Computed values

At the DFT-LDA level, IrLiSnZr (#216) (remark: without LO-TO splitting) shows a highest-frequency Γ mode without LO–TO splitting of 389 cm^-1.

According to r2SCAN meta-GGA, Bi$_2$CdLi$_2$Mg (#115) (remark: without LO-TO splitting) has a highest-frequency Γ mode without LO–TO splitting of 305 cm^-1.

At the DFT (PBEsol) level, CuNb$_4$Te$_8$ (#216) (remark: without LO-TO splitting) shows a highest-frequency Γ mode without LO–TO splitting of 238 cm^-1.

According to MACE-MPA-0 (machine-learned potential), Ba$_4$S$_8$SbY (#65) (remark: without LO-TO splitting) has a highest-frequency Γ mode without LO–TO splitting of 386 cm^-1.

At the DFT (PBEsol) level, FeGeRuTi (#216) (remark: without LO-TO splitting) shows a highest-frequency Γ mode without LO–TO splitting of 270 cm^-1.

At the CHGNet 0.3.0 (machine-learned potential) level, MgMn$_2$NbO$_6$ (#1) (remark: without LO-TO splitting) shows a highest-frequency Γ mode without LO–TO splitting of 645 cm^-1.

At the GFN1-xTB (tight binding) level, Pb3ZnSe2Te2 (R-3m) (remark: without LO-TO splitting) shows a highest-frequency Γ mode without LO–TO splitting of 171 cm^-1.

At the DFT (PBEsol) level, AgSe$_2$Y (#113) (remark: without LO-TO splitting) shows a highest-frequency Γ mode without LO–TO splitting of 199 cm^-1.